First-principles data

cubic Al (Fm-3m), substitutional Zn on the Al site at the 1/2⟨110⟩ edge dislocation, b = 1/2⟨110⟩, line direction ⟨112⟩, slip plane (111), defect spacing of 9.8 Å along the line by PBEsol (remark: the same calculation in r2SCAN missed its lab check) → binding energy to the dislocation (positive if they attract) 0.09 eV
hexagonal GaN (P6$_{3}$mc), Cr_Ga at an a-type edge threading dislocation, Burgers vector 1/3⟨11-20⟩, line along [0001], glide plane (1-100), core structure: 5/7 ring, one defect per 10.4 Å of line by HSE06 on r2SCAN geometries (remark: the same calculation in r2SCAN missed its lab check in Si) → binding energy to the dislocation (positive if they attract, Fermi level 51% of the way up the gap, charge 0 at the core and +1 in the bulk) 0.52 eV, binding energy to the dislocation (positive if they attract, charge +1) 0.46 eV, binding energy to the dislocation (positive if they attract, charge 0) 0.90 eV
Mo (Im-3m), interstitial F at the 1/2⟨111⟩ edge dislocation, Burgers vector 1/2⟨111⟩, line along ⟨112⟩, glide plane (110), one defect per 7.7 Å of line by PBEsol (remark: the same calculation in r2SCAN missed its lab check in other metals) → binding energy to the dislocation (positive if they attract) 2.90 eV
hexagonal SiC (P6$_{3}$mc), Si-site V impurity at the basal 90° Shockley partial dislocation with C core, 4H polytype, Burgers vector 1/3⟨1-100⟩, line along ⟨11-20⟩, glide plane (0001), core structure: glide set, with the double-period reconstruction, one defect per 12.3 Å of line by r2SCAN (remark: this method missed its lab check in Si) → binding energy to the dislocation (positive if they attract, charge 0) 0.91 eV, binding energy to the dislocation (positive if they attract, charge +1) 0.58 eV, binding energy to the dislocation (positive if they attract, charge -1) 1.04 eV
Si (Fd-3m), interstitial Ni at the Frank partial of interstitial type, Burgers vector 1/3⟨111⟩, line along ⟨110⟩, fault plane (111), core structure: 5/7 ring, with every atom fourfold, one defect per 15.4 Å of line by HSE06 on r2SCAN geometries (remark: the same calculation in r2SCAN missed its lab check) → binding energy to the dislocation (positive if they attract, charge 0) 0.71 eV
W (Im-3m), Mo on W's site at the 1/2⟨111⟩ screw dislocation, Burgers vector 1/2⟨111⟩, line along ⟨111⟩, one defect per 8.2 Å of line by r2SCAN on PBEsol geometries (remark: this method missed its lab check) → binding energy to the dislocation (positive if they attract) 0.05 eV
Rh (Fm-3m), W on Rh's site at the 1/2⟨110⟩ 60° dislocation, Burgers vector 1/2⟨110⟩, line along ⟨110⟩, glide plane (111), one defect per 8.0 Å of line by PBEsol (remark: the same calculation in r2SCAN missed its lab check in other metals) → binding energy to the dislocation (positive if they attract) 0.29 eV
cubic GaAs (F-43m), Mg_Ga substitutional defect in the Ga core of a 60° full dislocation, Burgers vector 1/2⟨110⟩, line along ⟨110⟩, glide plane (111), core structure: glide set, with a 5/7 ring and a single period, one defect per 16.0 Å of line by HSE06 on r2SCAN geometries (remark: the same calculation in r2SCAN missed its lab check in Si; includes the potential of a charged line, which depends on the cell) → binding energy to the dislocation (positive if they attract, Fermi level 0.17 eV above the valence band) 0.71 eV, binding energy to the dislocation (positive if they attract, Fermi level 1.08 eV above the valence band) 0.70 eV
hexagonal Co (P6$_{3}$/mmc), O in an interstitial site at an edge ⟨a⟩ dislocation on the prismatic plane, b = 1/3⟨11-20⟩, line direction [0001], slip plane (1-100), one defect per 8.2 Å of dislocation line by RPBE (remark: the same calculation in r2SCAN missed its lab check in other metals) → binding energy to the dislocation (positive if they attract) 1.07 eV
cubic Ge (Fd-3m), Sn substituting for Ge at the 90° Shockley partial, Burgers vector 1/6⟨112⟩, line along ⟨110⟩, glide plane (111), core structure: glide set, with the double-period reconstruction, one defect per 16.1 Å of line by HSE06 on r2SCAN geometries (remark: the same calculation in r2SCAN missed its lab check in Si; an electronic state is unsure) → binding energy to the dislocation (positive if they attract, charge 0) 0.36 eV
cubic Ta (Im-3m), substitutional Ru on the Ta site at the 1/2⟨111⟩ edge dislocation, b = 1/2⟨111⟩, line direction ⟨112⟩, slip plane (110), defect spacing of 8.0 Å along the line by RPBE on PBEsol geometries (remark: the same calculation in r2SCAN missed its lab check) → binding energy to the dislocation (positive if they attract) 0.25 eV
cubic Ir (Fm-3m), nitrogen interstitial at an edge dislocation with Burgers vector b = 1/2⟨110⟩, b = 1/2⟨110⟩, line direction ⟨112⟩, slip plane (111), defect spacing of 9.4 Å along the line by PBEsol (remark: the same calculation in r2SCAN missed its lab check in other metals; the core shifts or is rebuilt, so it depends on the defects' spacing) → binding energy to the dislocation (positive if they attract) 2.00 eV